Computed values

Compound, Case, Theory, Remark, Result
amorphous ternary oxide containing gallium and zinc in a mole ratio of 1 to 2, "O atom (neighbours Zn at 1.97 Å (which has 4 O), Zn at 1.98 Å (4 O), Zn at 2.02 Å (3 O), Zn at 2.05 Å (4 O); 3.86 Å from the defect) at an O vacancy holding one H (charge 0; as H on metal; the missing O was bonded to 1 Ga and 3 Zn; nearest metals Zn at 1.7 Å, Zn at 2.0 Å, Zn at 2.1 Å, Ga at 2.2 Å and Zn at 3.3 Å)", LAK on r²SCAN geometries, a learned potential made the glass; this form is never the stable one in HSE06, Ns↑ − Ns↓ in the atom's PAW sphere 0.004 electrons; spin-up minus spin-down p occupancy of the atom's PAW sphere 0.035 electrons
amorphous In-Ga-Zn-O (In:Ga:Zn = 1:3:6), "O atom (neighbours Ga at 1.95 Å (which has 4 O), Zn at 2.02 Å (5 O), Zn at 2.11 Å (4 O), Zn at 2.24 Å (4 O); 1.94 Å from the defect) at an O vacancy holding one H (charge 0; as H on metal; the missing O was bonded to 1 Ga and 3 Zn; nearest metals Zn at 1.5 Å, Ga at 2.0 Å, Zn at 2.5 Å, Ga at 3.1 Å and Zn at 3.1 Å)", HSE06 on r²SCAN geometries, a learned potential made the glass; this form is never the stable one in HSE06, Ns↑ − Ns↓ in the atom's PAW sphere 0.009 electrons; spin-up minus spin-down p occupancy of the atom's PAW sphere 0.122 electrons
amorphous In-Ga-Zn oxide (In:Ga:Zn = 5:1:6), "H atom (neighbours Zn at 1.73 Å (which has 3 O), In at 2.06 Å (5 O); nearest O at 2.51 and 2.67 Å) at an O vacancy holding one H (charge 0; as H on metal; the missing O was bonded to 2 In and 2 Zn; nearest metals Zn at 1.9 Å, In at 2.0 Å, In at 2.0 Å, Zn at 2.3 Å and Zn at 3.1 Å)", HSE06 on r²SCAN geometries, a learned potential made the glass; it may ionize in a larger cell; this form is never the stable one in HSE06, Ns↑ − Ns↓ in the atom's PAW sphere 0.023 electrons
"InGaZnO4 (amorphous, quench rate = 3 K/ps)", "In atom (neighbours O at 2.09, 2.19, 2.20 and 2.34 Å; H at 2.02 Å; nearest metal Ga at 3.07 Å; 2.02 Å from the defect) with the most spin in its sphere at an O vacancy with one H 4.1 Å away (charge 0; as H on metal; the missing O was bonded to 1 In, 1 Ga and 1 Zn; the metals nearest to the vacant site are In at 2.2 Å, Zn at 2.3 Å, In at 2.5 Å, Zn at 2.5 Å and Zn at 3.2 Å)", HSE06 on r²SCAN geometries, a learned potential made the glass; the structure isn't a minimum in HSE06; it may ionize in a larger cell; this form is never the stable one in HSE06, Ns↑ − Ns↓ in the atom's PAW sphere 0.087 electrons; spin-up minus spin-down p occupancy of the atom's PAW sphere 0.049 electrons; d-orbital spin population in the atom's PAW sphere 0.007 electrons